Calculated properties

According to hybrid DFT (HSE06), Au on Si's site in 3C-SiC (F-43m) (in its lowest form at each charge) (remark: the spin is unsure; it may have changed its form; not checked against measurements) has a formation enthalpy change of the defect in charge state -1 with uniaxial loading along [110] to +1% strain, preferred orientation, Fermi energy at the valence-band edge of -196 meV.